Calculated properties

Task: estimate the r2SCAN+rVV10 result for Cl6 Na1 Np1 Pb1 in P-31c, No. 163.
Answer: magnitude of ms(Np) with SOC 3.55 Bohr magnetons

Q: What does r²SCAN give for Cu1 F4 Tl1 in I4/mcm, No. 140?
A: The magnitude of ms(Cu) with SOC is 0.67 Bohr magnetons and the total ms (with SOC) is 0.54 μB per formula unit.

Task: estimate the r2SCAN+U+rVV10 result for K3Mn2I8 in R-3m.
Answer: magnitude of ms(Mn) with SOC 4.39 Bohr magnetons and total ms (with SOC) 9.04 μB per formula unit

Q: What does r2SCAN+rVV10 give for Tl2CuSnS4 in I-4?
A: The magnitude of ms(Cu) with SOC is 0.35 Bohr magnetons.

Task: estimate the r2SCAN+rVV10 result for Mn1 Pt1 Se4 in P2/m, No. 10.
Answer: magnitude of ms(Mn) with SOC 3.27 Bohr magnetons

Q: What does r2SCAN+rVV10 give for Au1 Br4 Cs2 in P4/mmm, No. 123?
A: The magnitude of ms(Au) with SOC is 0.35 Bohr magnetons.

Q: What does r²SCAN give for Hf1 Mn1 Zn4 in F-43m, No. 216?
A: The magnitude of ms(Hf) with SOC is 0.23 Bohr magnetons and the magnitude of ms(Mn) with SOC is 3.51 Bohr magnetons.

Task: estimate the r²SCAN result for TaWFe4 in F-43m.
Answer: magnitude of ms(W) with SOC 0.24 Bohr magnetons, magnitude of ms(Fe) with SOC 2.48 Bohr magnetons and total ms (with SOC) 9.56 μB per formula unit

Task: estimate the r²SCAN result for B1 Bi2 Sc6 in Fm-3m, No. 225.
Answer: magnitude of ms(Sc) with SOC 0.32 Bohr magnetons, magnitude of ms(B) with SOC 0.15 Bohr magnetons and total ms (with SOC) 4.17 μB per formula unit

Q: What does r2SCAN+rVV10 give for I6 Li1 U1 in P-31m, No. 162?
A: The magnitude of ms(U) with SOC is 1.29 Bohr magnetons.

Task: estimate the r²SCAN result for Ni1 Pt1 in Pmmn, No. 59.
Answer: magnitude of ms(Ni) with SOC 0.95 Bohr magnetons, magnitude of ms(Pt) with SOC 0.36 Bohr magnetons and total ms (with SOC) 1.22 μB per formula unit

Q: What does r²SCAN give for Bi1 Eu1 O5 V1 in P-1, No. 2?
A: The magnitude of ms(Eu) with SOC is 6.50 Bohr magnetons, the magnitude of ms(V) with SOC is 0.20 Bohr magnetons and the total ms (with SOC) is 6.96 μB per formula unit.

Q: What does r2SCAN+U give for Ca1 Cl6 K1 Np1 in P-31c, No. 163?
A: The magnitude of ms(Np) with SOC is 3.58 Bohr magnetons and the total ms (with SOC) is 3.88 μB per formula unit.

Task: estimate the r2SCAN+U result for BiCo(PO4)2 in P-3m1.
Answer: magnitude of ms(Co) with SOC 3.09 Bohr magnetons

Task: estimate the r²SCAN result for Li2PaS3 in C2/m.
Answer: magnitude of ms(Pa) with SOC 0.82 Bohr magnetons

Q: What does r²SCAN give for Mg2MnIr5B2 in P4/mbm?
A: The magnitude of ms(Mn) with SOC is 3.41 Bohr magnetons.